{"compound": "VSiO3", "space_group": "#148", "system": "temperature: 300", "method": "Boltzmann equation in r²SCAN+U", "mean width of the phonons, as a share of their frequency, at 300 K by the Boltzmann equation in r2SCAN+U [%]": 0.74, "share of the lattice thermal conductivity that is tunnelling between modes at 300 K by the Boltzmann equation in r2SCAN+U [%]": 1.11}
{"compound": "Fe2F7", "space_group": "Imma", "system": "temperature: 300", "method": "Boltzmann equation in r²SCAN+U", "mean width of the phonons, as a share of their frequency, at 300 K by the Boltzmann equation in r2SCAN+U [%]": 3.98, "share of the lattice thermal conductivity that is tunnelling between modes at 300 K by the Boltzmann equation in r2SCAN+U [%]": 25.99}
{"compound": "Zn3MnO4", "space_group": "#31", "system": "temperature: 300", "method": "Boltzmann equation in r²SCAN+U", "mean width of the phonons, as a share of their frequency, at 300 K by the Boltzmann equation in r2SCAN+U [%]": 0.89, "share of the lattice thermal conductivity that is tunnelling between modes at 300 K by the Boltzmann equation in r2SCAN+U [%]": 1.60}
{"compound": "MgCo2MnO6", "space_group": "#146", "system": "temperature: 300", "method": "Boltzmann equation in r²SCAN+U", "mean width of the phonons, as a share of their frequency, at 300 K by the Boltzmann equation in r2SCAN+U [%]": 0.56, "share of the lattice thermal conductivity that is tunnelling between modes at 300 K by the Boltzmann equation in r2SCAN+U [%]": 0.49}
{"compound": "NiCr2O7", "space_group": "P21", "system": "temperature: 300", "method": "Boltzmann equation in r²SCAN+U", "mean width of the phonons, as a share of their frequency, at 300 K by the Boltzmann equation in r2SCAN+U [%]": 3.19, "share of the lattice thermal conductivity that is tunnelling between modes at 300 K by the Boltzmann equation in r2SCAN+U [%]": 19.61}
{"compound": "Cs2Mo2O7", "space_group": "#9", "system": "temperature: 300", "method": "Boltzmann equation in r²SCAN+U", "mean width of the phonons, as a share of their frequency, at 300 K by the Boltzmann equation in r2SCAN+U [%]": 32.2}
{"compound": "CuBe3AlO5", "space_group": "#160", "system": "temperature: 300", "method": "Boltzmann equation in r²SCAN+U", "mean width of the phonons, as a share of their frequency, at 300 K by the Boltzmann equation in r2SCAN+U [%]": 0.39, "share of the lattice thermal conductivity that is tunnelling between modes at 300 K by the Boltzmann equation in r2SCAN+U [%]": 0.20}
{"compound": "CrGeMoO6", "space_group": "#102", "system": "temperature: 300", "method": "Boltzmann equation in r²SCAN+U", "mean width of the phonons, as a share of their frequency, at 300 K by the Boltzmann equation in r2SCAN+U [%]": 0.96, "share of the lattice thermal conductivity that is tunnelling between modes at 300 K by the Boltzmann equation in r2SCAN+U [%]": 2.07}
{"compound": "CuPd4O5", "space_group": "#66", "system": "temperature: 300", "method": "Boltzmann equation in r²SCAN+U", "mean width of the phonons, as a share of their frequency, at 300 K by the Boltzmann equation in r2SCAN+U [%]": 0.42, "share of the lattice thermal conductivity that is tunnelling between modes at 300 K by the Boltzmann equation in r2SCAN+U [%]": 1.16}
{"compound": "MgFeF4", "space_group": "#65", "system": "temperature: 300", "method": "Boltzmann equation in r²SCAN+U", "mean width of the phonons, as a share of their frequency, at 300 K by the Boltzmann equation in r2SCAN+U [%]": 2.30, "share of the lattice thermal conductivity that is tunnelling between modes at 300 K by the Boltzmann equation in r2SCAN+U [%]": 4.00}
{"compound": "Cs3NiO3", "space_group": "#14", "system": "temperature: 300", "method": "Boltzmann equation in r²SCAN+U", "mean width of the phonons, as a share of their frequency, at 300 K by the Boltzmann equation in r2SCAN+U [%]": 6.47, "share of the lattice thermal conductivity that is tunnelling between modes at 300 K by the Boltzmann equation in r2SCAN+U [%]": 42.56}
{"compound": "Cs2MnO4", "space_group": "#62", "system": "temperature: 300", "method": "Boltzmann equation in r²SCAN+U", "mean width of the phonons, as a share of their frequency, at 300 K by the Boltzmann equation in r2SCAN+U [%]": 38.1}
{"compound": "VSbO4", "space_group": "#109", "system": "temperature: 300, grain: 50", "method": "Boltzmann equation in r²SCAN+U", "mean width of the phonons, as a share of their frequency, at 300 K by the Boltzmann equation in r2SCAN+U [%]": 0.69, "share of the lattice thermal conductivity that is tunnelling between modes at 300 K by the Boltzmann equation in r2SCAN+U [%]": 1.56}
{"compound": "MgNiO2", "space_group": "#166", "system": "temperature: 300", "method": "Boltzmann equation in r²SCAN+U", "mean width of the phonons, as a share of their frequency, at 300 K by the Boltzmann equation in r2SCAN+U [%]": 1.03, "share of the lattice thermal conductivity that is tunnelling between modes at 300 K by the Boltzmann equation in r2SCAN+U [%]": 2.16}
{"compound": "K2Cu3(SeO3)4", "space_group": "#2", "system": "temperature: 300", "method": "Boltzmann equation in r²SCAN+U", "mean width of the phonons, as a share of their frequency, at 300 K by the Boltzmann equation in r2SCAN+U [%]": 5.30, "share of the lattice thermal conductivity that is tunnelling between modes at 300 K by the Boltzmann equation in r2SCAN+U [%]": 29.00}
{"compound": "CuPdO2", "space_group": "I4122", "system": "temperature: 300", "method": "Boltzmann equation in r²SCAN+U", "mean width of the phonons, as a share of their frequency, at 300 K by the Boltzmann equation in r2SCAN+U [%]": 0.50, "share of the lattice thermal conductivity that is tunnelling between modes at 300 K by the Boltzmann equation in r2SCAN+U [%]": 0.00}
{"compound": "trirutile-type NiTa2O6", "system": "temperature: 300", "method": "Boltzmann equation in r²SCAN+U", "mean width of the phonons, as a share of their frequency, at 300 K by the Boltzmann equation in r2SCAN+U [%]": 3.30, "share of the lattice thermal conductivity that is tunnelling between modes at 300 K by the Boltzmann equation in r2SCAN+U [%]": 9.00}
{"compound": "AlCrMoO6", "space_group": "#102", "system": "temperature: 300", "method": "Boltzmann equation in r²SCAN+U", "mean width of the phonons, as a share of their frequency, at 300 K by the Boltzmann equation in r2SCAN+U [%]": 1.29, "share of the lattice thermal conductivity that is tunnelling between modes at 300 K by the Boltzmann equation in r2SCAN+U [%]": 2.90}
{"compound": "Cu2PdO3", "space_group": "#66", "system": "temperature: 300", "method": "Boltzmann equation in r²SCAN+U", "mean width of the phonons, as a share of their frequency, at 300 K by the Boltzmann equation in r2SCAN+U [%]": 0.59, "share of the lattice thermal conductivity that is tunnelling between modes at 300 K by the Boltzmann equation in r2SCAN+U [%]": 0.83}
{"compound": "Mg3Ni2Mn3O8", "space_group": "R-3m", "system": "temperature: 300", "method": "Boltzmann equation in r²SCAN+U", "mean width of the phonons, as a share of their frequency, at 300 K by the Boltzmann equation in r2SCAN+U [%]": 2.08, "share of the lattice thermal conductivity that is tunnelling between modes at 300 K by the Boltzmann equation in r2SCAN+U [%]": 6.41}
{"compound": "Cs5NiO4", "space_group": "#61", "system": "temperature: 300", "method": "Boltzmann equation in r²SCAN+U", "mean width of the phonons, as a share of their frequency, at 300 K by the Boltzmann equation in r2SCAN+U [%]": 8.70}
{"compound": "NiAs2O6", "space_group": "#162", "system": "temperature: 300", "method": "Boltzmann equation in r²SCAN+U+rVV10", "mean width of the phonons, as a share of their frequency, at 300 K by the Boltzmann equation in r2SCAN+U [%]": 0.78, "share of the lattice thermal conductivity that is tunnelling between modes at 300 K by the Boltzmann equation in r2SCAN+U [%]": 0.96}
{"compound": "CuPtO2", "space_group": "#119", "system": "temperature: 300, grain: 50", "method": "Boltzmann equation in r²SCAN+U", "mean width of the phonons, as a share of their frequency, at 300 K by the Boltzmann equation in r2SCAN+U [%]": 0.60}
{"compound": "CaCu3O4", "space_group": "#223", "system": "temperature: 300, grain: 50", "method": "Boltzmann equation in r²SCAN+U", "mean width of the phonons, as a share of their frequency, at 300 K by the Boltzmann equation in r2SCAN+U [%]": 1.13, "share of the lattice thermal conductivity that is tunnelling between modes at 300 K by the Boltzmann equation in r2SCAN+U [%]": 4.14}